[LAK on r2SCAN geometries] amorphous In-Zn-O with In:Zn = 1:2, Zn atom (bonded to 5 O; 3.70 Å from the defect) at an O vacancy holding one H (charge +1; as H on metal; the missing O was bonded to 5 Zn; nearest metals Zn at 1.9 Å, Zn at 2.0 Å, Zn at 2.1 Å, Zn at 2.4 Å and Zn at 2.5 Å) (remark: such values missed their lab check; a learned potential made the glass): ⁶⁷Zn quadrupolar coupling constant C_Q = -32.8 MHz
[HSE06 on r2SCAN geometries] amorphous In-Zn-O with In:Zn = 1:5, Zn atom (bonded to 4 O; 2.72 Å from the defect) at an O vacancy holding two H (charge 0; as two H on metals; the missing O was bonded to 2 In and 2 Zn; nearest metals Zn at 1.9 Å, In at 2.2 Å, In at 2.5 Å, Zn at 2.7 Å and Zn at 3.6 Å) (remark: such values missed their lab check; a learned potential made the glass): ⁶⁷Zn quadrupolar coupling constant C_Q = -20.5 MHz
[HSE06 on r2SCAN geometries] amorphous In-Ga-Zn oxide (In:Ga:Zn = 3:1:2), Zn atom (bonded to 4 O; 4.00 Å from the defect) at an O vacancy (charge 0; the missing O was bonded to 2 In, 1 Ga and 1 Zn; nearest metals In at 1.7 Å, Ga at 1.8 Å, In at 2.7 Å, Zn at 2.7 Å and Ga at 3.6 Å) (remark: such values missed their lab check; a learned potential made the glass): ⁶⁷Zn quadrupolar coupling constant C_Q = -14.2 MHz
[LAK on r2SCAN geometries] amorphous Ga-Zn-O with Ga:Zn = 2:1, Zn atom (bonded to 4 O; 3.21 Å from the defect) at interstitial H (charge -1; as H on metal; nearest metals Ga at 1.6 Å, Zn at 1.8 Å, Ga at 2.9 Å, Ga at 3.2 Å and Zn at 3.2 Å) (remark: such values missed their lab check; a learned potential made the glass; usually not the lowest form at this charge): ⁶⁷Zn quadrupolar coupling constant C_Q = -16.9 MHz
[HSE06 on r2SCAN geometries] amorphous Ga-Zn-O with Ga:Zn = 1:1, Zn atom (bonded to 4 O and 1 H; to 5 O without the defect; 1.73 Å from the defect) at interstitial H (charge -1; as H on metal; nearest metals Zn at 1.7 Å, Zn at 1.7 Å, Ga at 2.6 Å, Ga at 3.0 Å and Zn at 3.4 Å) (remark: such values missed their lab check; a learned potential made the glass; the structure isn't a minimum in HSE06; usually not the lowest form at this charge): ⁶⁷Zn quadrupolar coupling constant C_Q = 22.7 MHz
[HSE06 on r2SCAN geometries] amorphous In-Zn-O with In:Zn = 1:1, Zn atom (bonded to 4 O at 1.92 to 2.04 Å), melt-quench model no. 6, without defects (remark: such values missed their lab check; a learned potential made the glass): ⁶⁷Zn quadrupolar coupling constant C_Q = 29.3 MHz
[DFT (r2SCAN)] amorphous Ga-Zn-O with Ga:Zn = 1:5, Zn atom (bonded to 3 O at 1.81 to 2.04 Å), melt-quench model no. 7, without defects (remark: such values missed their lab check; a learned potential made the glass): ⁶⁷Zn quadrupolar coupling constant C_Q = 48.4 MHz, ηQ = 0.89
[DFT (r2SCAN)] amorphous In-Zn-O with In:Zn = 1:3, Zn atom (bonded to 4 O at 1.92 to 2.01 Å), melt-quench model no. 7, without defects (remark: such values missed their lab check; a learned potential made the glass): ⁶⁷Zn quadrupolar coupling constant C_Q = 14.4 MHz, ηQ = 0.88
[HSE06 on r2SCAN geometries] amorphous Ga-Zn-O with Ga:Zn = 1:2, Zn atom (neighbours O at 1.89, 1.97, 2.01 and 2.02 Å; nearest metal Zn at 2.80 Å; 3.1 Å from the defect) at interstitial H (charge +1; as a hydroxyl; nearest metals Ga at 2.4 Å, Zn at 2.4 Å, Zn at 2.5 Å, Zn at 2.9 Å and Zn at 3.0 Å) (remark: such values missed their lab check; a learned potential made the glass; includes a lasting rearrangement of the glass): ⁶⁷Zn quadrupolar coupling constant C_Q = -22.5 MHz, ηQ = 0.82
[DFT (r2SCAN)] amorphous mixed oxide of indium, gallium and zinc in the atomic proportions 5:1:6, Zn atom (neighbours O at 1.95, 1.97 and 1.98 Å; H at 1.66 Å; nearest metal Zn at 2.92 Å; 1.66 Å from the defect) at an O vacancy holding two H (charge +2; as one H on metal and a hydroxyl; the missing O was bonded to 1 In and 2 Zn; nearest metals Zn at 1.9 Å, Zn at 2.0 Å, In at 2.2 Å, Zn at 2.7 Å and Zn at 3.1 Å) (remark: such values missed their lab check; a learned potential made the glass): ⁶⁷Zn quadrupolar coupling constant C_Q = 11.8 MHz, ηQ = 0.73
[LAK on r2SCAN geometries] amorphous mixed oxide of indium, gallium and zinc in the atomic proportions 1:3:6, Zn atom (bonded to 4 O; 3.65 Å from the defect) at interstitial H (charge +1; as a hydroxyl; nearest metals Ga at 2.4 Å, Ga at 2.5 Å, Zn at 2.6 Å, Zn at 2.7 Å and Ga at 2.9 Å) (remark: such values missed their lab check; a learned potential made the glass): ⁶⁷Zn quadrupolar coupling constant C_Q = 24.4 MHz
[DFT (r2SCAN)] InGaZnO4 in a low-density amorphous state at 5.24 g/cm³, Zn atom (bonded to 4 O; 3.27 Å from the defect) at an O vacancy holding one H (charge -1; as H on metal; the missing O was bonded to 1 In, 1 Ga and 1 Zn; nearest metals Ga at 1.5 Å, Zn at 1.7 Å, In at 2.3 Å, Zn at 3.0 Å and Zn at 3.3 Å) (remark: such values missed their lab check; a learned potential made the glass; it may ionize in a larger cell; metals trap two of the electrons, and in HSE06 such forms are almost never as stable as charge +1): ⁶⁷Zn quadrupolar coupling constant C_Q = 19.7 MHz, ηQ = 0.50